Computed values

1. α-cristobalite SiO<sub>2</sub>(101) slab with 4.9 single Si–OH groups per square nanometer of surface, reaction O-Ta(NMe2)4* + H2 → O-TaH(NMe2)3* + HNMe2 (co-reactant's ligand exchange; following O-H* + Ta(NMe2)5 → O-Ta(NMe2)4* + HNMe2; the grafted Ta is bonded to one O of the surface), cell area 1.63 nm²: r2SCAN+rVV10 (remark: charges from the smooth valence density) Bader charge Q<sub>B</sub> (reacting Ta, TS) 2.65 e, Bader charge Q<sub>B</sub> (reacting N, TS) -1.24 e